First-principles data

## clean W(100), one impact of a neutral 25 eV He atom, at normal incidence, lateral offsets 1.21 Å and 1.58 Å from two W atoms at the top, surface at 0 K, at F_max on the projectile
PBEsol on r2SCAN geometries results
remark: not checked against measurements; one trajectory, not a mean
potential energy (relative to the slab at rest and the projectile far away): 20.34 eV